DFT results

An O atom (bonded to H and C, and to Si of the surface) of intact adsorbed EtOH on dehydrated amorphous SiO<sub>2</sub> with strained, exposed Si sites and 1.4 free OH/nm² (areal coverage of 0.69 per square nanometer) was studied in HSE06 ΔSCF on r2SCAN+rVV10 geometries (remark: its lab check passed, but had no case like this; one small patch, and a learned potential made the glass; the surface is metastable, as it has a lower form), where its core-level O 1s binding energy (from the vacuum level of the adsorbate-free surface, calibrated to one measured line) equals 541.21 eV and its core-level O 1s binding-energy shift (relative to the substrate's own line) equals 3.05 eV.